gas-phase ligand-exchange reaction YCl3 + SiH3N(CH3)2 → Y(N(CH3)2)Cl2 + SiH3Cl by ωB97X-D3(BJ) => Y-Cl distance (reacting bond in the first reactant) 2.43 Å, Y-Cl Mayer bond order (reacting bond in the first reactant) 1.02, Hirshfeld charge on the Y in the first reactant 0.87 e, Si-N distance (reacting bond in the second reactant) 1.72 Å, Si-N Mayer bond order (reacting bond in the second reactant) 1.11, Hirshfeld charge on the Si in the second reactant 0.34 e